Simulation summary

Task: estimate the PBEsol+U result for cuprite cuprous oxide (+2% biaxial strain in the (110) plane).
Answer: theoretical smallest direct gap 0.724 eV
Measurements on unstrained Cu2O (cuprite, Pn-3m) find a band gap of 2.17 eV.

Q: What does DD-RSH-CAM+SOC give for In2C3N6 (C2/m) (on the lattice of Y2C3N6)?
A: The theoretical smallest direct gap is 2.299 eV.

Q: What does DFT (PBEsol) give for GeNbSi2C3Sn (Cm, monoclinic)?
A: The energy of formation is 0.4 eV/atom.

Task: estimate the PBEsol+D3 result for lutetium pyrogermanate (Fd-3m, cubic) (on the lattice of Lu2Si2O7).
Answer: theoretical smallest direct gap 4.655 eV

Task: estimate the HSEsol+SOC result for barium zirconium selenide (Pm-3m, cubic).
Answer: theoretical band gap 0.5 eV

Task: estimate the DFT (r2SCAN) result for In2NiCo (P4/mmm, tetragonal).
Answer: net moment 0.3 μB/atom

Task: estimate the TM result for CuV2CS2 (P3m1, trigonal) (remark: doubtful: the cell isn't fully relaxed).
Answer: energy of formation -0.7 eV/atom

Q: What does DFT (PBEsol) give for Ga2ZnRu2Mg (P-3m1, trigonal)?
A: The elastic constant C33 is 264.2 GPa, the elastic constant C44 is 29.90 GPa, the Drude plasma energy (mean over directions) is 4.509 eV, the Drude plasma energy (in the basal plane) is 5.165 eV, the Drude plasma energy (along c) is 2.763 eV and the resistivity times mean free path, ρλ (mean over directions) is 13.40 10⁻¹⁶ Ω m².